CaAl2As2O7 (R32), holes by r2SCAN + SOC (remark: The holes are so heavy that they may hop rather than move in bands, which the calculation assumes) -> Seebeck coefficient at 900 K and a carrier concentration of 1e+18 cm⁻³ 889 uV/K, Seebeck coefficient at 900 K and a carrier concentration of 1e+19 cm⁻³ 691 uV/K, Seebeck coefficient at 900 K and a carrier concentration of 1e+20 cm⁻³ 492 uV/K, Seebeck coefficient at 900 K and a carrier concentration of 1e+21 cm⁻³ 292 uV/K
BaLaAuS3 (Cmcm), holes by r2SCAN + SOC -> Seebeck coefficient at 900 K and a carrier concentration of 1e+18 cm⁻³ 732 uV/K, Seebeck coefficient at 900 K and a carrier concentration of 1e+19 cm⁻³ 534 uV/K, Seebeck coefficient at 900 K and a carrier concentration of 1e+20 cm⁻³ 340 uV/K, Seebeck coefficient at 900 K and a carrier concentration of 1e+21 cm⁻³ 173 uV/K
cubic cesium cadmium trichloride (Pm-3m), holes by HSE06 + SOC -> Seebeck coefficient at 900 K and a carrier concentration of 1e+18 cm⁻³ 748 uV/K, Seebeck coefficient at 900 K and a carrier concentration of 1e+19 cm⁻³ 550 uV/K, Seebeck coefficient at 900 K and a carrier concentration of 1e+20 cm⁻³ 351 uV/K, Seebeck coefficient at 900 K and a carrier concentration of 1e+21 cm⁻³ 158 uV/K
MgPSe2S (C2/m), electrons by HSE06 + SOC -> Seebeck coefficient at 900 K and a carrier concentration of 1e+18 cm⁻³ -709 uV/K, Seebeck coefficient at 900 K and a carrier concentration of 1e+19 cm⁻³ -510 uV/K, Seebeck coefficient at 900 K and a carrier concentration of 1e+20 cm⁻³ -314 uV/K, Seebeck coefficient at 900 K and a carrier concentration of 1e+21 cm⁻³ -130 uV/K
Ba8Bi4OF2 (I4/mmm), holes by r2SCAN + SOC (remark: The undoped crystal's own electrons and holes change the coefficient by 10 μV/K or more up to 10¹⁹ per cm³ at 300 K, up to 10¹⁹ at 600 K and up to 10²⁰ at 900 K, and the second set's often at heavier doping and lower temperature too. Those values hang on the gap, and on giving electrons and holes the same relaxation time. r2SCAN usually makes a gap too narrow. HSE06 gives these bands a gap of 0.38 eV) -> Seebeck coefficient at 900 K and a carrier concentration of 1e+18 cm⁻³ 44 uV/K, Seebeck coefficient at 900 K and a carrier concentration of 1e+19 cm⁻³ 60 uV/K, Seebeck coefficient at 900 K and a carrier concentration of 1e+20 cm⁻³ 105 uV/K
Ga2SbS4 (P4/nnc), holes by r2SCAN + SOC -> Seebeck coefficient at 900 K and a carrier concentration of 1e+18 cm⁻³ 774 uV/K, Seebeck coefficient at 900 K and a carrier concentration of 1e+19 cm⁻³ 575 uV/K, Seebeck coefficient at 900 K and a carrier concentration of 1e+20 cm⁻³ 377 uV/K, Seebeck coefficient at 900 K and a carrier concentration of 1e+21 cm⁻³ 181 uV/K
K2Mg5Sn3 (I4/mmm), electrons by HSE06 + SOC -> Seebeck coefficient at 900 K and a carrier concentration of 1e+18 cm⁻³ -45 uV/K, Seebeck coefficient at 900 K and a carrier concentration of 1e+19 cm⁻³ -46 uV/K, Seebeck coefficient at 900 K and a carrier concentration of 1e+20 cm⁻³ -55 uV/K, Seebeck coefficient at 900 K and a carrier concentration of 1e+21 cm⁻³ -87 uV/K
Ru2Ge3 (P-4c2), electrons by r2SCAN + SOC (remark: The undoped crystal's own electrons and holes change the coefficient by 10 μV/K or more up to 10¹⁹ per cm³ at 600 K and up to 10²⁰ at 900 K, and the second set's often at heavier doping and lower temperature too. Those values, of which some even have their sign reversed, hang on the gap, and on giving electrons and holes the same relaxation time. HSE06 gives these bands a gap of 0.78 eV) -> Seebeck coefficient at 900 K and a carrier concentration of 1e+18 cm⁻³ 193 uV/K, Seebeck coefficient at 900 K and a carrier concentration of 1e+19 cm⁻³ 77 uV/K, Seebeck coefficient at 900 K and a carrier concentration of 1e+20 cm⁻³ -361 uV/K, Seebeck coefficient at 900 K and a carrier concentration of 1e+21 cm⁻³ -212 uV/K
Y2VO4(PO4) (I-4m2), holes by r2SCAN + SOC -> Seebeck coefficient at 900 K and a carrier concentration of 1e+18 cm⁻³ 867 uV/K, Seebeck coefficient at 900 K and a carrier concentration of 1e+19 cm⁻³ 668 uV/K, Seebeck coefficient at 900 K and a carrier concentration of 1e+20 cm⁻³ 470 uV/K, Seebeck coefficient at 900 K and a carrier concentration of 1e+21 cm⁻³ 276 uV/K
cubic zirconium oxide (Fm-3m), electrons by HSE06 + SOC -> Seebeck coefficient at 900 K and a carrier concentration of 1e+18 cm⁻³ -717 uV/K, Seebeck coefficient at 900 K and a carrier concentration of 1e+19 cm⁻³ -519 uV/K, Seebeck coefficient at 900 K and a carrier concentration of 1e+20 cm⁻³ -325 uV/K, Seebeck coefficient at 900 K and a carrier concentration of 1e+21 cm⁻³ -165 uV/K
ordered Ge0.1875Si0.8125 (P1), electrons by r2SCAN + SOC (remark: The undoped crystal's own electrons and holes change the coefficient by 10 μV/K or more up to 10¹⁹ per cm³ at 900 K, and the second set's often at heavier doping and lower temperature too. Those values hang on the gap, and on giving electrons and holes the same relaxation time. r2SCAN usually makes a gap too narrow. HSE06 gives these bands a gap of 1.06 eV) -> Seebeck coefficient at 900 K and a carrier concentration of 1e+18 cm⁻³ -198 uV/K, Seebeck coefficient at 900 K and a carrier concentration of 1e+19 cm⁻³ -435 uV/K, Seebeck coefficient at 900 K and a carrier concentration of 1e+20 cm⁻³ -264 uV/K, Seebeck coefficient at 900 K and a carrier concentration of 1e+21 cm⁻³ -101 uV/K
Ca3Zr2O7 (Cmcm), holes by HSE06 + SOC -> Seebeck coefficient at 900 K and a carrier concentration of 1e+18 cm⁻³ 820 uV/K, Seebeck coefficient at 900 K and a carrier concentration of 1e+19 cm⁻³ 622 uV/K, Seebeck coefficient at 900 K and a carrier concentration of 1e+20 cm⁻³ 424 uV/K, Seebeck coefficient at 900 K and a carrier concentration of 1e+21 cm⁻³ 233 uV/K
KMgPO4·H2O (Pmn21), holes by r2SCAN + SOC (remark: The holes are so heavy that they may hop rather than move in bands, which the calculation assumes) -> Seebeck coefficient at 900 K and a carrier concentration of 1e+18 cm⁻³ 940 uV/K, Seebeck coefficient at 900 K and a carrier concentration of 1e+19 cm⁻³ 742 uV/K, Seebeck coefficient at 900 K and a carrier concentration of 1e+20 cm⁻³ 543 uV/K, Seebeck coefficient at 900 K and a carrier concentration of 1e+21 cm⁻³ 344 uV/K
Bi2O2S (Pnnm), electrons by HSE06 + SOC -> Seebeck coefficient at 900 K and a carrier concentration of 1e+18 cm⁻³ -466 uV/K, Seebeck coefficient at 900 K and a carrier concentration of 1e+19 cm⁻³ -274 uV/K, Seebeck coefficient at 900 K and a carrier concentration of 1e+20 cm⁻³ -122 uV/K
discandium trisulfide (Sc2S3) (C2/c), holes by r2SCAN + SOC -> Seebeck coefficient at 900 K and a carrier concentration of 1e+18 cm⁻³ 708 uV/K, Seebeck coefficient at 900 K and a carrier concentration of 1e+19 cm⁻³ 514 uV/K, Seebeck coefficient at 900 K and a carrier concentration of 1e+20 cm⁻³ 325 uV/K, Seebeck coefficient at 900 K and a carrier concentration of 1e+21 cm⁻³ 170 uV/K
cubic strontium disilicide, holes by r2SCAN + SOC (remark: The undoped crystal's own electrons and holes change the coefficient by 10 μV/K or more up to 10²⁰ per cm³ at 300 K, up to 10²⁰ at 600 K and up to 10²⁰ at 900 K, and the second set's often at heavier doping and lower temperature too. Those values hang on the overlap, and on giving electrons and holes the same relaxation time. r2SCAN can close a real gap. HSE06 gives these bands a gap of 0.05 eV) -> Seebeck coefficient at 900 K and a carrier concentration of 1e+18 cm⁻³ 62 uV/K, Seebeck coefficient at 900 K and a carrier concentration of 1e+19 cm⁻³ 63 uV/K, Seebeck coefficient at 900 K and a carrier concentration of 1e+20 cm⁻³ 72 uV/K, Seebeck coefficient at 900 K and a carrier concentration of 1e+21 cm⁻³ 66 uV/K
Ba3Te2Se (Immm), electrons by r2SCAN + SOC -> Seebeck coefficient at 900 K and a carrier concentration of 1e+18 cm⁻³ -635 uV/K, Seebeck coefficient at 900 K and a carrier concentration of 1e+19 cm⁻³ -437 uV/K, Seebeck coefficient at 900 K and a carrier concentration of 1e+20 cm⁻³ -244 uV/K, Seebeck coefficient at 900 K and a carrier concentration of 1e+21 cm⁻³ -89 uV/K
SrSnS2 (P21/c), holes by HSE06 + SOC -> Seebeck coefficient at 900 K and a carrier concentration of 1e+18 cm⁻³ 570 uV/K, Seebeck coefficient at 900 K and a carrier concentration of 1e+19 cm⁻³ 374 uV/K, Seebeck coefficient at 900 K and a carrier concentration of 1e+20 cm⁻³ 196 uV/K, Seebeck coefficient at 900 K and a carrier concentration of 1e+21 cm⁻³ 87 uV/K
niobium(IV) chloride (NbCl4) (C2/m), holes by HSE06 + SOC (remark: The holes are so heavy that they may hop rather than move in bands, which the calculation assumes) -> Seebeck coefficient at 900 K and a carrier concentration of 1e+18 cm⁻³ 780 uV/K, Seebeck coefficient at 900 K and a carrier concentration of 1e+19 cm⁻³ 582 uV/K, Seebeck coefficient at 900 K and a carrier concentration of 1e+20 cm⁻³ 383 uV/K, Seebeck coefficient at 900 K and a carrier concentration of 1e+21 cm⁻³ 174 uV/K
Sr2(SeO4)F2 (C2/c), electrons by r2SCAN + SOC -> Seebeck coefficient at 900 K and a carrier concentration of 1e+18 cm⁻³ -584 uV/K, Seebeck coefficient at 900 K and a carrier concentration of 1e+19 cm⁻³ -386 uV/K, Seebeck coefficient at 900 K and a carrier concentration of 1e+20 cm⁻³ -198 uV/K, Seebeck coefficient at 900 K and a carrier concentration of 1e+21 cm⁻³ -56 uV/K
LN-type zinc metatitanate, holes by HSE06 + SOC -> Seebeck coefficient at 900 K and a carrier concentration of 1e+18 cm⁻³ 843 uV/K, Seebeck coefficient at 900 K and a carrier concentration of 1e+19 cm⁻³ 645 uV/K, Seebeck coefficient at 900 K and a carrier concentration of 1e+20 cm⁻³ 447 uV/K, Seebeck coefficient at 900 K and a carrier concentration of 1e+21 cm⁻³ 257 uV/K
ordered ZnTe0.8Se0.2 (P3m1), holes by HSE06 + SOC -> Seebeck coefficient at 900 K and a carrier concentration of 1e+18 cm⁻³ 520 uV/K, Seebeck coefficient at 900 K and a carrier concentration of 1e+19 cm⁻³ 328 uV/K, Seebeck coefficient at 900 K and a carrier concentration of 1e+20 cm⁻³ 175 uV/K
strontium titanium oxide (SrTiO3) (Imma), electrons by r2SCAN + SOC -> Seebeck coefficient at 900 K and a carrier concentration of 1e+18 cm⁻³ -762 uV/K, Seebeck coefficient at 900 K and a carrier concentration of 1e+19 cm⁻³ -563 uV/K, Seebeck coefficient at 900 K and a carrier concentration of 1e+20 cm⁻³ -366 uV/K, Seebeck coefficient at 900 K and a carrier concentration of 1e+21 cm⁻³ -176 uV/K
hafnium sulphate (Hf(SO4)2) (Pnma), electrons by r2SCAN + SOC -> Seebeck coefficient at 900 K and a carrier concentration of 1e+18 cm⁻³ -758 uV/K, Seebeck coefficient at 900 K and a carrier concentration of 1e+19 cm⁻³ -559 uV/K, Seebeck coefficient at 900 K and a carrier concentration of 1e+20 cm⁻³ -361 uV/K, Seebeck coefficient at 900 K and a carrier concentration of 1e+21 cm⁻³ -165 uV/K
titanite-type CaAlTaO5, electrons by HSE06 + SOC -> Seebeck coefficient at 900 K and a carrier concentration of 1e+18 cm⁻³ -769 uV/K, Seebeck coefficient at 900 K and a carrier concentration of 1e+19 cm⁻³ -571 uV/K, Seebeck coefficient at 900 K and a carrier concentration of 1e+20 cm⁻³ -374 uV/K, Seebeck coefficient at 900 K and a carrier concentration of 1e+21 cm⁻³ -190 uV/K
Ag2SiTe2Se (Cmc21), holes by r2SCAN + SOC (remark: The undoped crystal's own electrons and holes change the coefficient by 10 μV/K or more up to 10¹⁸ per cm³ at 600 K and up to 10¹⁹ at 900 K, and the second set's often at heavier doping and lower temperature too. Those values hang on the gap, and on giving electrons and holes the same relaxation time. r2SCAN usually makes a gap too narrow. HSE06 gives these bands a gap of 1.03 eV) -> Seebeck coefficient at 900 K and a carrier concentration of 1e+18 cm⁻³ 33 uV/K, Seebeck coefficient at 900 K and a carrier concentration of 1e+19 cm⁻³ 424 uV/K, Seebeck coefficient at 900 K and a carrier concentration of 1e+20 cm⁻³ 270 uV/K, Seebeck coefficient at 900 K and a carrier concentration of 1e+21 cm⁻³ 115 uV/K
NaBa4B3N6 (Im-3m), electrons by r2SCAN + SOC -> Seebeck coefficient at 900 K and a carrier concentration of 1e+18 cm⁻³ -708 uV/K, Seebeck coefficient at 900 K and a carrier concentration of 1e+19 cm⁻³ -510 uV/K, Seebeck coefficient at 900 K and a carrier concentration of 1e+20 cm⁻³ -317 uV/K, Seebeck coefficient at 900 K and a carrier concentration of 1e+21 cm⁻³ -150 uV/K
BiSbF8 (P21/m), electrons by r2SCAN + SOC -> Seebeck coefficient at 900 K and a carrier concentration of 1e+18 cm⁻³ -647 uV/K, Seebeck coefficient at 900 K and a carrier concentration of 1e+19 cm⁻³ -449 uV/K, Seebeck coefficient at 900 K and a carrier concentration of 1e+20 cm⁻³ -257 uV/K, Seebeck coefficient at 900 K and a carrier concentration of 1e+21 cm⁻³ -97 uV/K
YNbPd2Sn2 (Pmn21), holes by r2SCAN + SOC (remark: The undoped crystal's own electrons and holes change the coefficient by 10 μV/K or more up to 10¹⁹ per cm³ at 600 K and up to 10²⁰ at 900 K, and the second set's often at heavier doping and lower temperature too. Those values, of which some even have their sign reversed, hang on the gap, and on giving electrons and holes the same relaxation time. HSE06 gives these bands a gap of 0.54 eV) -> Seebeck coefficient at 900 K and a carrier concentration of 1e+18 cm⁻³ -70 uV/K, Seebeck coefficient at 900 K and a carrier concentration of 1e+19 cm⁻³ 7 uV/K, Seebeck coefficient at 900 K and a carrier concentration of 1e+20 cm⁻³ 288 uV/K, Seebeck coefficient at 900 K and a carrier concentration of 1e+21 cm⁻³ 169 uV/K
diindium sulfide (In2S) (P31m), holes by HSE06 + SOC -> Seebeck coefficient at 900 K and a carrier concentration of 1e+18 cm⁻³ 56 uV/K, Seebeck coefficient at 900 K and a carrier concentration of 1e+19 cm⁻³ 57 uV/K, Seebeck coefficient at 900 K and a carrier concentration of 1e+20 cm⁻³ 70 uV/K, Seebeck coefficient at 900 K and a carrier concentration of 1e+21 cm⁻³ 75 uV/K
thorium hexaboride (ThB6) (Pm-3m), electrons by r2SCAN + SOC (remark: The undoped crystal's own electrons and holes change the coefficient by 10 μV/K or more up to 10²¹ per cm³ at 300 K, up to 10²¹ at 600 K and up to 10²¹ at 900 K, and the second set's often at heavier doping and lower temperature too. Those values hang on the overlap, and on giving electrons and holes the same relaxation time. r2SCAN can close a real gap) -> Seebeck coefficient at 900 K and a carrier concentration of 1e+18 cm⁻³ -3 uV/K, Seebeck coefficient at 900 K and a carrier concentration of 1e+19 cm⁻³ -3 uV/K, Seebeck coefficient at 900 K and a carrier concentration of 1e+20 cm⁻³ -3 uV/K, Seebeck coefficient at 900 K and a carrier concentration of 1e+21 cm⁻³ -2 uV/K
IrSbSe4 (C2/m), holes by r2SCAN + SOC (remark: The undoped crystal's own electrons and holes change the coefficient by 10 μV/K or more up to 10¹⁸ per cm³ at 600 K and up to 10¹⁹ at 900 K, and the second set's often at heavier doping and lower temperature too. Those values hang on the gap, and on giving electrons and holes the same relaxation time. r2SCAN usually makes a gap too narrow. HSE06 gives these bands a gap of 0.95 eV) -> Seebeck coefficient at 900 K and a carrier concentration of 1e+18 cm⁻³ 98 uV/K, Seebeck coefficient at 900 K and a carrier concentration of 1e+19 cm⁻³ 310 uV/K, Seebeck coefficient at 900 K and a carrier concentration of 1e+20 cm⁻³ 308 uV/K, Seebeck coefficient at 900 K and a carrier concentration of 1e+21 cm⁻³ 156 uV/K